a-In–Ga–Zn–O with cation ratio In:Ga:Zn = 1:3:6, O atom (bonded to 1 In, 1 Ga and 2 Zn; 2.82 Å from the defect) at interstitial H (charge +1; as a hydroxyl; nearest metals Zn at 2.2 Å, Zn at 2.4 Å, Zn at 2.4 Å, Ga at 2.6 Å and Zn at 2.8 Å) by HSE06 on r²SCAN geometries (remark: such values missed their lab check; a learned potential made the glass; includes a lasting rearrangement of the glass) → NQCC C_Q for ¹⁷O 2.50 MHz
6.25 cat% Y-doped polar orthorhombic HfO2 (Pca21) with charge-compensating vacancies on 1.56% of the oxygen sites and dopants sequentially filling neighboring cation layers perpendicular to the c axis, at zero stress, Hf30Y2O63 supercell without domain walls, tensor axes: 1 long axis, 3 along P (P = 0 in fluorite) by DFT-r2SCAN (remark: not checked against measurements) → C44 90 GPa, C55 84 GPa, C66 123 GPa
Cl-doped Ir Σ5 (310)[001] symmetric tilt grain boundary (fcc), solute at its minimum-energy site, area per solute 0.94 nm² by DFT-r2SCAN → shortest Cl-Ir distance from the solute 2.39 Å, QTAIM charge of the Cl solute -0.35 e, V_Voronoi of the Cl solute 17.8 Å^3
electron-attachment-induced dissociation of gaseous SrO into O⁻ and a neutral strontium atom by PBE0-D3(BJ)//ωB97X-D3(BJ) (remark: not checked against measurements) → thermochemical threshold at 0 K 2.86 eV
gaseous vinyltrimethylsilane (SiMe3(vinyl)), Si atom (bonded to 4 C), isolated gas-phase molecule by PBEsol ΔSCF on r²SCAN+rVV10 geometries → E_B(Si 2p3/2) (E_vac = 0, calibrated to one experimental line) 105.77 eV, Si 2p3/2 core-level shift with respect to Si bound to 4 H atoms in gaseous SiH4 -1.33 eV
bare rutile SnO2(110), reaction Sn* + CH3OH(g) → Sn(OCH3)* + H* (on O) at a top Sn atom (originally bonded to 5 O), 1.29 nm² cell by r²SCAN+rVV10 (remark: not checked against measurements; sensitive to the slab's thickness) → reaction energy for uptake of the ligand -2.07 eV
fluorinated β-Ga2O3(010), with 2.9 terminal F and 8.7 bridging F per nm², etch step HF(g) → F (on 1 Ga) + H (on 1 O) (HF splitting its H-F bond, starting over Ga and O), 1.37 nm² cell by rev-vdW-DF2//r²SCAN+rVV10 (remark: not checked against measurements; the surface is metastable, as it has a lower form) → binding energy of the reactant to the surface (negative if bound) -1.16 eV, ΔE_rxn from isolated reactants to product -0.39 eV, energy of the same dissociation (from the separated reactants to its lowest product found, which may be bonded otherwise than in the equation) -0.73 eV
gaseous AlHBr2 by PBE0-D3(BJ) → interatomic distance between the central aluminum atom and the hydrogen atom of the ligand 1.564 Å, interatomic distance between the central aluminum atom and the bromine atom of the ligand 2.237 Å, central Al atomic charge from intrinsic atomic orbitals 0.81 e, Bader charge of the central Al atom 2.27 e